Simulation summary

elementary step CH3COH* + * → CH2COH* + H* on Rh(111)
functional: harmonic transition-state theory on r2SCAN+rVV10//rev-vdW-DF2
remark: the same calculation in rev-vdW-DF2 missed its lab check on barriers; the slab's lower magnetic state isn't used
log10 of the forward rate constant in s⁻¹ (200 °C): 8.2
log10 of the forward rate constant in s⁻¹ (300 °C): 8.9
log10 of the forward rate constant in s⁻¹ (400 °C): 9.3
log10 of the backward rate constant in s⁻¹ (300 °C, per site at unit coverages): 7.3

the reaction MoO(PhMe)* → MoO* + PhMe* on Mo(110)
functional: harmonic transition-state theory on r2SCAN+rVV10//rev-vdW-DF2
remark: the same calculation in rev-vdW-DF2 missed its lab check on barriers; the saddle has no imaginary mode on a rigid slab
log10 of the forward rate constant in s⁻¹ (200 °C): 2.3
log10 of the forward rate constant in s⁻¹ (300 °C): 4.1
log10 of the forward rate constant in s⁻¹ (400 °C): 5.4
log10 of the backward rate constant in s⁻¹ (300 °C, per site at unit coverages): 6.7

the reaction CH3I* → CH3* + I* on Ir(111)
functional: harmonic transition-state theory on optB88-vdW//rev-vdW-DF2
remark: the same calculation in rev-vdW-DF2 missed its lab check on barriers
log10 of the forward rate constant in s⁻¹ (200 °C): 7.1
log10 of the forward rate constant in s⁻¹ (300 °C): 8.1
log10 of the forward rate constant in s⁻¹ (400 °C): 8.8
log10 of the backward rate constant in s⁻¹ (300 °C, per site at unit coverages): -3.3
log10 of the reaction probability per collision from the gas (300 °C): 0.0

dissociation of adsorbed Al(C2H5)F into Al(C2H5)* and F* on Al-terminated RuAl(100)
functional: harmonic transition-state theory on r2SCAN+rVV10//rev-vdW-DF2
remark: the same calculation in rev-vdW-DF2 missed its lab check on barriers
log10 of the forward rate constant in s⁻¹ (200 °C): 1.3
log10 of the forward rate constant in s⁻¹ (300 °C): 3.3
log10 of the forward rate constant in s⁻¹ (400 °C): 4.8
log10 of the backward rate constant in s⁻¹ (300 °C, per site at unit coverages): 10.3